Calculated properties

With r²SCAN, we obtain for Mg4Ag5Cd (P4/mmm) a magnetic moment per atom of 0.0 μB/atom. Calculations on AlZnNi3Y (P2/m) with r²SCAN yield a shear modulus μ of 65 GPa and a Young's modulus of elasticity of 168 GPa. Calculations on Ga31NbSb8As24 (R3m) with r²SCAN+rVV10 yield a mean atomic volume of 24 Å3/atom. Calculations on the (10-10) surface of NiAs-type NbS with r²SCAN yield a γ_surf of 0.8 J m-2. With r²SCAN, we obtain for the (1 1 0) surface of In8TcP7F48 (P1) a γ_surf of 0.1 J m-2. Calculations on Ni3Fe2 (P4/mmm) with r²SCAN yield a compression modulus of 202 GPa. With r²SCAN+rVV10, we obtain for Ba4Pt (P2/m) a mean atomic volume of 52 Å3/atom. Calculations on NiIn15Sb8P8 (C2) with r²SCAN+rVV10 yield a magnetic moment per atom of 0.0 μB/atom. With r²SCAN, we obtain for La5Si3 (I4/mcm) a lowest E_f (antisite pair) of 2.84 eV. Calculations on Ti3GeO8 (Cmmm) with r²SCAN+rVV10 yield a mean atomic volume of 10 Å3/atom. With r²SCAN+D4, we obtain for the (0001) surface of PtTeSe (P3m1) a γ_surf of 0.2 J m-2. With r²SCAN, we obtain for the (1 1 0) surface of brownmillerite GaScSr2O5 a γ_surf of 1.4 J m-2. Calculations on Al2CoZr6 (P-62m) with r²SCAN yield a mean atomic volume of 20 Å3/atom. With B3LYP, we obtain for ordered Ag2AlBTe0.125S3.875 (P1) an E_f of -0.6 eV/atom. Calculations on the (001) surface of Rb2Pt(CN)4 (P21/c) with r²SCAN+rVV10 yield a γ_surf of 0.2 J m-2. Calculations on the (0 1 0) surface of FeYH4 (Cmcm) with r²SCAN yield a r²SCAN adsorption energy E_ads of molecularly adsorbed H2 of -0.13 eV. With r²SCAN+rVV10, we obtain for VBaTlO4 (Pnma) an E_f of -2.6 eV/atom. With r²SCAN+rVV10, we obtain for Ca4N2S (Pnma) a mass density of 2.85 g/cm^3, an energy relative to competing phases of -44 meV per atom and a cohesive energy (E_coh) of 4.55 eV/atom. Calculations on InAl2P3 (Cc) with HSE yield a calculated VBM–CBM gap of 2.3 eV. With r²SCAN, we obtain for Ga8Ta7VF48 (P1) a mean atomic volume of 17 Å3/atom. With HSE, we obtain for Nb8AuCa7F48 (P-1) a calculated VBM–CBM gap of 0.0 eV. With a search for surface states (r²SCAN+rVV10), we obtain for SnHgAg2Te2S2 (C2) (remark: may differ on a face or cut of like energy; a learned potential puts a cut that couldn't be used 0.14 J/m² lower; a narrow gap among heavy atoms, without spin-orbit coupling) a calculated part of the energy gap Eg taken up by surface states of 0.19 eV, a calculated energy by which filled surface states extend into the bandgap of 0.19 eV and a calculated band gap narrowing due to unoccupied surface states of 0.00 eV. Calculations on the (0 1 0) surface of CoFeSi2 (P2_1) with r²SCAN yield a γ_surf of 2.2 J m-2. With the Bethe-Salpeter equation (on r²SCAN's bands), we obtain for wolframite-type TaInO4 (gap: G0W0) a Bethe-Salpeter binding energy Eb of the first singlet exciton of 0.736 eV, a first bright exciton energy above S1 of 100 meV, an energy spacing from the lowest singlet exciton (S1) to the first nondark one of 100 meV, a total oscillator strength of the lowest bright exciton of 0.17 per nm³, a first bright exciton's oscillator strength in its most strongly absorbed polarisation of 0.5 per nm³ and a singlet–triplet energy gap ΔEST of 131.5 meV.